According to PBEsol, HfTi2GeO8 (space group Cmmm) has a volume of 10.6 Å³/atom.
According to PET-MAD-S 1.6 (machine-learned potential), the (010) surface of Mg2Ga2Al3 (space group C2/m) (10.1 Å film) has a surface energy of 0.98 J/m2.